Calculated properties

| crystal | space group | theory | calculated band gap [eV] |
|---|---|---|---|
| triclinic SnHf<sub>3</sub>O<sub>8</sub> | P1 | DFT-r2SCAN | 4.27 |